Simulation summary

BaSrAl [I4mm, tetragonal]
functional: r2SCAN
shear modulus: 11.1 GPa
Young's modulus E: 27.3 GPa
Poisson's ratio: 0.23
ρ: 3.30 g/cc
incompressibility K: 16.4 GPa
elastic anisotropy index Aᵁ: 0.67